DFT results

crystal  space group  case  functional  remark  threshold defect concentration (lowering the lattice thermal conductivity at 300 K by 10%) [cm⁻³]  threshold defect concentration (lowering the lattice thermal conductivity at 300 K by 50%) [cm⁻³]
4H-SiC  P6$_{3}$mc, No. 186  Zn incorporated on the Si sublattice (ZnSi), 4H polytype, Si(h) site, q = -2, no phonon-carrier scattering, directionally averaged  r2SCAN + T-matrix and Boltzmann transport  this method missed its lab check on dopants that give free carriers; the defect's scattering is probably a little low  3.3e+18  8.4e+19